Computed values

We ran DFT (r2SCAN) on the (101) PuOF surface (P4/nmm) (OF termination above Pu) and found that its sphere-integrated magnetic moment of the topmost plutonium atoms is 4.36 Bohr magnetons.
We ran DFT (r2SCAN) on the (001) Ga4Fe3 surface (C2/m) (2 Ga termination above Fe) and found that its Δz of surface Ga (positive away from the slab center) is -0.04 Å.
When antisite Ti on the Sr sublattice in TiSrO3 (Imma) is calculated with r²SCAN with HSE06 band edges (remark: further charges may be stable; By its imaginary polar vibration the perfect crystal would distort at 0 K, and these numbers are for the undistorted form), the zero-phonon line for hole capture in charge state +1 is 2.59 eV, the Franck–Condon relaxation energy on hole trapping by the +1 charge state is 0.80 eV, the mean energy of the phonons coupled to hole capture by a centre of charge +1 is 66 meV, the lower bound on the HR factor for hole capture at charge +1 is 12.2, the classical nonradiative hole-trapping barrier (defect charge +1 before capture) is 1.00 eV and the luminescence peak if a centre of charge +1 captures a hole radiatively is 1.79 eV.
We ran DFT (r2SCAN) on Ga and Zn on each other's sites in Ga4ZnAs4S (R3m) (charge: 0) and found that its formation energy of a close antisite pair is 0.49 eV.
When BiPbNaO3 (P21/m) is calculated with r²SCAN+rVV10, the E_exfol is 18.0 meV Å⁻², the energy cost per atom of exfoliating a layer is 51 meV per atom, the E_exf (lower-energy stacking) is 21.2 meV Å⁻² and the ionization potential of the 2D sheet is 4.76 eV.
We ran r²SCAN+rVV10 with HSE06 band edges on a Ge-on-As substitution in AgK2As3Se6 (P21/c) (4e (0.39, 0.17, 0.51)) and found that its unpaired electron number in the q = +1 state is 0.00, its unpaired electron number in the q = 0 state is 1 and its unpaired electron number in the q = -1 state is 0.00.
We ran r²SCAN with HSE06 band edges on antisite P on the In sublattice in AlInP2 (I-42d) and found that its PL FWHM (300 K, hole capture, initial charge 0) is 0.27 eV.
When the (01-12) Sc2N surface (R-3m) (Sc termination above Sc and 2 N) is calculated with DFT (r2SCAN), the surface energy per unit area is 1.55 J/m².